According to r2SCAN, intermetallic NbSn in Pm-3m, No. 221 has a crystallographic density Dx of 8.950 g/cm³, an average nearest-neighbor distance of 2.943 Å, an a-axis lattice constant of 3.399 Å and a closest interatomic contact involving tin of 2.943 Å. At the r2SCAN level, cobalt nickel germanide (Co2NiGe) in P4/mmm, No. 123 shows a crystallographic density Dx of 9.136 g/cm³, an average nearest-neighbor distance of 2.451 Å, an a-axis lattice constant of 3.466 Å, a unit-cell edge length c of 3.771 Å and a mean distance between the germanium site and the 12 closest atoms of 2.524 Å.